Computed values

With WC, we obtain for As1 Sc4 Se1 Te3 in No. 8 (remark: doubtful: it includes the strain energy of another functional's geometry) a ΔE_mix vs. I4/m Sc4AsSe4 and I4/m Sc4AsTe4 of 19.09 meV per atom.

With DFT-HSE06, we obtain for Al5 Li1 S4 Se4 in No. 111 a computed band-gap energy of 3.5 eV.

Calculations on a (11-20) slab of francium zinc arsenide (FrZnAs) in No. 187 (film thickness 10.6 Å) with r2SCAN+SOC (remark: doubtful: it includes the strain energy of another functional's geometry) yield a surface energy per unit area of 0.3 J/m2.

Calculations on Cd5 Se3 Te4 Zn2 in No. 160 with AM05 yield a computed energy gap between occupied and unoccupied states of 0.195 eV.